- ZrVSb (I4/mmm, tetragonal): r2SCAN density of states within about 0.2 eV of the Fermi level 0.567 states/eV per atom, shear modulus (Hill average) 50.99 GPa, Young's modulus (Hill average) 135.6 GPa, elastic constant C11 159.9 GPa, elastic constant C12 111.7 GPa, elastic constant C13 109.4 GPa
- Ta3WS6 (R3, rhombohedral), +2.4% axial strain in the [11-20] direction: MS-PBEl density of states within about 0.2 eV of the Fermi level 0.495 states/eV per atom
- L12 VRh3, biaxial ε∥ = +2.4%, (111) plane: WC density of states within about 0.2 eV of the Fermi level 0.647 states/eV per atom, mean Fermi velocity 4.567 10⁵ m/s
- HfNi2Al5 (I4/mmm, tetragonal): HSE12s density of states within about 0.2 eV of the Fermi level 0.222 states/eV per atom